Simulation summary

Q: What does r²SCAN give for a Ta_Al substitutional defect at the Σ5 (310)[001] symmetric tilt GB in CuAl2 (θ) (substitutional at the most compressed Al site, one solute per 0.91 nm²) (remark: not checked against measurements)?
A: The energy of the segregated solute minus that of the solute on a substitutional site in bulk CuAl2 is 0.73 eV.

Task: estimate the PBEsol result for substitutional P on the Cu site at the coincidence-site interface of Al-terminated θ-CuAl2(001) and N-terminated WC-structured TaN(0001) (areal solute density 1/1.08 nm⁻², commensurate 3:15 surface cells, θ = 15°, ε(TaN) = 0.1%, -3.7%) (remark: not checked against measurements; an idealized interface, with no sites tried inside the TaN).
Answer: minimum segregation energy over all sites, relative to a substitutional site in bulk CuAl2 (negative if bound) -0.87 eV